Calculated properties

Within one-shot HSE06 on r²SCAN+rVV10 orbitals and geometries, a polar o-phase (Pca21) HfO2 (111) film with 6 layers of metal ions and vacuum on both sides (polar axis c, with 1 × (OH⁻ added on the positive face and H⁺ added on the negative face), doped with 2 N for O and 1 O vacancy per 45 Å² cell, dopants in the outermost cation layer at the polarization's negative face) (remark: not checked against measurements; includes a lasting rearrangement of the host) is found to have a nitrogen doping energy ΔE for film + NH3 → doped film + H2O of 2.241 eV per N.